Computed values

We ran r2SCAN+SOC on Fe14CoZn (Cmmm) and found that its magneto-crystalline anisotropy energy density K_MCA is 0.19 MJ/m³, its MCA energy is 0.015 meV per magnetic atom and its BH_max limit is 355 kJ/m³.
We ran r2SCAN+SOC on Sr2FeSbO6 (P-1) and found that its magneto-crystalline anisotropy energy density K_MCA is 0.014 MJ/m³.
When Mn5Rh6As (Immm) is calculated with r2SCAN+SOC, the magneto-crystalline anisotropy energy density K_MCA is 0.10 MJ/m³ and the MCA energy is 0.022 meV per magnetic atom.
When Cs2EuCl4 (I4/mmm) is calculated with r2SCAN+SOC, the magneto-crystalline anisotropy energy density K_MCA is 0.19 MJ/m³ and the MCA energy is 0.31 meV per magnetic atom.
When ScMnGa (Imma) is calculated with r2SCAN+SOC, the magneto-crystalline anisotropy energy density K_MCA is 0.048 MJ/m³ and the MCA energy is 0.016 meV per magnetic atom.
We ran r2SCAN+SOC on Co3Ni2Pd2 (C2/m) and found that its magneto-crystalline anisotropy energy density K_MCA is 0.38 MJ/m³, its MCA energy is 0.040 meV per magnetic atom, its μ₀H_K is 0.86 T, its magnetic hardness parameter κ is 0.62 and its BH_max limit is 241 kJ/m³.
We ran r2SCAN+SOC on Ba3CeFe2O8 (P-3m1) and found that its magneto-crystalline anisotropy energy density K_MCA is 0.18 MJ/m³ and its MCA energy is 0.14 meV per magnetic atom.
When Nb12VAl3 (Pmmm) is calculated with r2SCAN+SOC, the magneto-crystalline anisotropy energy density K_MCA is 0.0036 MJ/m³ and the MCA energy is 0.0062 meV per magnetic atom.
When LaZr2Fe9 (R-3m) is calculated with r2SCAN+SOC, the magneto-crystalline anisotropy energy density K_MCA is 0.35 MJ/m³ and the MCA energy is 0.045 meV per magnetic atom.
We ran r2SCAN+SOC on SrCoRhAs2 (I-4m2) and found that its magneto-crystalline anisotropy energy density K_MCA is -0.32 MJ/m³ and its MCA energy is -0.20 meV per magnetic atom.
We ran r2SCAN+SOC on Mo3Mn (Cmmm) and found that its magneto-crystalline anisotropy energy density K_MCA is 0.62 MJ/m³ and its MCA energy is 0.23 meV per magnetic atom.
We ran r2SCAN+SOC on ZrMn2BC (Cmcm) and found that its magneto-crystalline anisotropy energy density K_MCA is 0.68 MJ/m³ and its MCA energy is 0.12 meV per magnetic atom.
When KVMo2O8 (C2/c) is calculated with r2SCAN+SOC, the magneto-crystalline anisotropy energy density K_MCA is 0.053 MJ/m³ and the MCA energy is 0.065 meV per magnetic atom.
When Cs2MnSnTe4 (Fddd) is calculated with r2SCAN+SOC, the magneto-crystalline anisotropy energy density K_MCA is 0.019 MJ/m³.
We ran r2SCAN+SOC on ZrNi5 (P6/mmm) and found that its magneto-crystalline anisotropy energy density K_MCA is 0.12 MJ/m³, its MCA energy is 0.011 meV per magnetic atom, its μ₀H_K is 1.2 T, its magnetic hardness parameter κ is 1.52 and its BH_max limit is 13 kJ/m³.
When Zr2VNi9 (P4/mmm) is calculated with r2SCAN+SOC, the magneto-crystalline anisotropy energy density K_MCA is -0.060 MJ/m³ and the MCA energy is -0.055 meV per magnetic atom.
We ran r2SCAN+SOC on IrPtCu2 (R-3m) and found that its magneto-crystalline anisotropy energy density K_MCA is -6.30 MJ/m³ and its MCA energy is -2.1 meV per magnetic atom.
When NbCoB (P-62m) is calculated with r2SCAN+SOC, the magneto-crystalline anisotropy energy density K_MCA is -0.34 MJ/m³ and the MCA energy is -0.071 meV per magnetic atom.
When PdVSe4 (Cm) is calculated with r2SCAN+SOC, the magneto-crystalline anisotropy energy density K_MCA is 0.027 MJ/m³ and the MCA energy is 0.021 meV per magnetic atom.
We ran r2SCAN+SOC on Fe5Ga3Si2 (Cmcm) and found that its magneto-crystalline anisotropy energy density K_MCA is 0.16 MJ/m³ and its MCA energy is 0.026 meV per magnetic atom.
We ran r2SCAN+SOC on VRhP (Pnma) and found that its magneto-crystalline anisotropy energy density K_MCA is 0.34 MJ/m³ and its MCA energy is 0.084 meV per magnetic atom.
When Mn2AuGe2 (Pmma) is calculated with r2SCAN+SOC, the magneto-crystalline anisotropy energy density K_MCA is 0.77 MJ/m³, the MCA energy is 0.20 meV per magnetic atom, the μ₀H_K is 4.3 T, the magnetic hardness parameter κ is 2.21 and the BH_max limit is 39 kJ/m³.
When EuCu2SiS4 (I-42m) is calculated with r2SCAN+SOC, the magneto-crystalline anisotropy energy density K_MCA is -0.36 MJ/m³ and the MCA energy is -0.35 meV per magnetic atom.
We ran r2SCAN+SOC on CrAu4Zn3 (R-3m) and found that its magneto-crystalline anisotropy energy density K_MCA is 1.79 MJ/m³ and its MCA energy is 1.4 meV per magnetic atom.